Computed values

Task: estimate the ωB97M-V/SMD//B3LYP-D4 result for the breaking of the Si-N bond in a cluster model of SiBN, Si(OH)₃-NHBH₂, on reaction with HF₂⁻ in the aqueous phase (3 added explicit waters, c(etchant) = 1 mol/L, along the associative path) (remark: this method missed its lab check; ωB97M-V's Si-N barriers are far below those from measured etch rates).
Answer: Gibbs energy barrier at 25 °C (largest rise from the reactants or any minimum reached first) 64.1 kJ/mol, log10 of the Eyring rate per bond in s⁻¹ (25 °C, 1 mol/L of etchant) 1.6 and log10 of the second-order Eyring rate constant per bond in L mol⁻¹ s⁻¹ (25 °C, dilute limit) 1.6

Task: estimate the ωB97M-V/C-PCM//B3LYP-D4 result for the aqueous cleavage of the Si-O bond of Si-OH at a corner of the cage Si4O6, whose other corners bear H (a cluster model of SiO2) by H3PO4 (3 further explicit waters, etchant at 1 mol/L, an alternative to the lowest path found, associative path) (remark: this method missed its lab check).
Answer: Gibbs energy barrier at 25 °C (largest rise from the reactants or any minimum reached first) 48.0 kJ/mol

Task: estimate the ωB97M-V/SMD//B3LYP-D4 result for the aqueous-phase attack of H2O on the oxide of SiGe (modeled by the Si(OH)₃-OGe(OH)₃ cluster) with rupture of the Si–O bond (associative mechanism in pure water, 3 extra explicit H2O, alternative to the lowest-energy path found) (remark: this method missed its lab check).
Answer: Gibbs energy barrier at 25 °C (largest rise from the reactants or any minimum reached first) 81.3 kJ/mol

Q: What does ωB97M-V/C-PCM//B3LYP-D4 give for neutral aqueous hydrolysis of GaCl₂(H₂O)–SbH₂ (a cluster mimicking GaSb) at the Ga–Sb bond (pure-water hydrolysis, 3 explicit water molecules added) (remark: this method missed its lab check; the metal has fewer neighbors than in many solids, so may react far more easily than its film; the metal may hold too few waters; ωB97M-V's barriers on metals are below measured ones)?
A: The Gibbs energy barrier at 25 °C (largest rise from the reactants or any minimum reached first) is 108.6 kJ/mol and the log10 of the Eyring rate per bond in s⁻¹ (25 °C, in pure water) is -6.2.

Task: estimate the ωB97M-V/SMD//B3LYP-D4 result for Si-Si bond cleavage in SiH₂(OH)-Si(OH)₃ (a cluster model of silicon) by HF in aqueous solution (3 added explicit waters, c(etchant) = 1 mol/L, along the associative path) (remark: this method missed its lab check).
Answer: Gibbs energy barrier at 25 °C (largest rise from the reactants or any minimum reached first, even off the path) 86.1 kJ/mol, log10 of the Eyring rate per bond in s⁻¹ (25 °C, 1 mol/L of etchant) -2.3 and log10 of the second-order Eyring rate constant per bond in L mol⁻¹ s⁻¹ (25 °C, dilute limit) -1.7

Task: estimate the ωB97M-V/SMD//B3LYP-D4 result for the aqueous cleavage of the Si-N bond of Si(SiH3)(NH2)2-NHSiH3 (a cluster model of silicon-rich nitride) by HF2⁻ (explicit solvation by 3 further H2O, 1 mol dm⁻³ etchant, associative mechanism as an alternative to the lowest route found) (remark: this method missed its lab check; ωB97M-V's Si-N barriers are far below those from measured etch rates).
Answer: Gibbs energy barrier at 25 °C (largest rise from the reactants or any minimum reached first) 84.7 kJ/mol

Q: What does PBE0-D3(BJ)/SMD//B3LYP-D4 give for the aqueous cleavage of the Si-O bond of Si(OSiH3)2(SiH3)-OSiH3 (a cluster model of silicon's native oxide) by HF (3 added explicit waters, c(etchant) = 1 mol/L, along the associative path) (remark: this method missed its lab check)?
A: The Gibbs energy barrier at 25 °C (largest rise from the reactants or any minimum reached first) is 62.3 kJ/mol and the log10 of the Eyring rate per bond in s⁻¹ (25 °C, 1 mol/L of etchant) is 1.9.

Q: What does r2SCAN-D4/SMD//B3LYP-D4 give for Ga–O bond cleavage in Ga(OH)₂(H₂O)-OGa(OH)₂(H₂O) (Ga₂O₃ cluster model) by HO₂⁻ in aqueous solution with the anion's O–O bond left intact (pathway with the entering group first bound to the metal, at 1 M etchant with 3 more explicit waters) (remark: this method missed its lab check; the metal has fewer neighbors than in many solids, so may react far more easily than its film; the metal may hold too few waters; ωB97M-V's barriers on metals are below measured ones; forms with a further bridge, which can be much lower, were left out)?
A: The Gibbs energy barrier at 25 °C (largest rise from the reactants or any minimum reached first) is 39.8 kJ/mol and the log10 of the Eyring rate per bond in s⁻¹ (25 °C, 1 mol/L of etchant) is 5.8.

Q: What does PBE0-D3(BJ)/SMD//B3LYP-D4 give for Ge–H bond cleavage in Ge(OH)₃-H by HF₂⁻ in aqueous solution (3 added explicit waters, c(etchant) = 1 mol/L, along the associative path) (remark: this method missed its lab check; ωB97M-V's barriers for Ge and SiGe are far above those from measured etch rates)?
A: The Gibbs energy barrier at 25 °C (largest rise from the reactants or any minimum reached first) is 109.2 kJ/mol and the log10 of the Eyring rate per bond in s⁻¹ (25 °C, 1 mol/L of etchant) is -6.3.

Q: What does DLPNO-CCSD(T)/CBS//B3LYP-D4 plus ωB97M-V/SMD solvation give for aqueous-phase Ge–Cl scission of Ge(OH)₃-Cl by HF (3 added explicit waters, c(etchant) = 1 mol/L, along the associative path) (remark: this method missed its lab check)?
A: The Gibbs energy barrier at 25 °C (largest rise from the reactants or any minimum reached first) is 45.8 kJ/mol and the log10 of the Eyring rate per bond in s⁻¹ (25 °C, 1 mol/L of etchant) is 4.8.

Q: What does LC-ωPBE-D3(BJ)/SMD//B3LYP-D4 give for H₃O⁺-mediated Si–N hydrolysis in the SiN_x cluster model Si(NHSiH₃)(NH₂)₂-NH₂ in aqueous acid (3 added explicit waters, c(etchant) = 1 mol/L, along the associative path) (remark: this method missed its lab check; ωB97M-V's Si-N barriers are far below those from measured etch rates)?
A: The Gibbs energy barrier at 25 °C (largest rise from the reactants or any minimum reached first) is 29.7 kJ/mol and the log10 of the Eyring rate per bond in s⁻¹ (25 °C, 1 mol/L of etchant) is 7.6.

Task: estimate the PBE0-D3(BJ)/SMD//B3LYP-D4 result for the aqueous oxidation of the Si-Si bond of SiH3-SiH3 (a cluster model of silicon) by HO2⁻ (3 additional explicit water molecules, 1 M etchant, stepwise oxidation) (remark: this method missed its lab check).
Answer: Gibbs energy barrier at 25 °C (largest rise from the reactants or any minimum reached first) 45.0 kJ/mol and log10 of the Eyring rate per bond in s⁻¹ (25 °C, 1 mol/L of etchant) 4.9

Task: estimate the ωB97M-V/C-PCM//B3LYP-D4 result for the breaking of the Ga-As bond in a cluster model of GaAs, Ga(OH)₂(H₂O)-AsH₂, on reaction with OH⁻ in the aqueous phase (2 further explicit waters, etchant at 1 mol/L, an alternative to the lowest path found, hydrolysis) (remark: this method missed its lab check; the metal has fewer neighbors than in many solids, so may react far more easily than its film; the metal may hold too few waters; ωB97M-V's barriers on metals are below measured ones).
Answer: Gibbs energy barrier at 25 °C (largest rise from the reactants or any minimum reached first) 150.1 kJ/mol

Task: estimate the LC-ωPBE-D3(BJ)/SMD//B3LYP-D4 result for the aqueous cleavage of the Si-O bond of Si(OSi(OH)3)2(OH)-OSi(OH)3 (a cluster model of SiO2) by OH⁻ (3 further explicit waters, etchant at 1 mol/L, associative path) (remark: this method missed its lab check).
Answer: Gibbs energy barrier at 25 °C (largest rise from the reactants or any minimum reached first) 69.0 kJ/mol and log10 of the Eyring rate per bond in s⁻¹ (25 °C, 1 mol/L of etchant) 0.7

Q: What does ωB97M-V/SMD//B3LYP-D4 give for rupture of the Ge–O bond of Ge(OH)₃-OGe(OH)₃ (a molecular model of GeO₂) on attack by acetic acid in water (3 added explicit waters, c(etchant) = 1 mol/L, along the associative path) (remark: this method missed its lab check)?
A: The Gibbs energy barrier at 25 °C (largest rise from the reactants or any minimum reached first) is 48.4 kJ/mol, the log10 of the Eyring rate per bond in s⁻¹ (25 °C, 1 mol/L of etchant) is 4.3 and the log10 of the second-order Eyring rate constant per bond in L mol⁻¹ s⁻¹ (25 °C, dilute limit) is 4.3.

Q: What does PBE0-D3(BJ)/SMD//B3LYP-D4 give for the Al–O cleavage reaction Al(OH)₂(H₂O)–OSi(OH)₃ + HF + H₃O⁺ in water (aluminum silicate cluster model) (microsolvated by 3 additional H2O, c(preassociated etchant) = 1 mol/L, entering ligand first adds to the metal center) (remark: this method missed its lab check; the metal has fewer neighbors than in many solids, so may react far more easily than its film; the metal may hold too few waters; ωB97M-V's barriers on metals are below measured ones; forms with a further bridge, which can be much lower, were left out)?
A: The Gibbs energy barrier at 25 °C (largest rise from the reactants or any minimum reached first) is 63.5 kJ/mol and the log10 of the Eyring rate per bond in s⁻¹ (25 °C, 1 mol/L of preassociated etchant) is 1.7.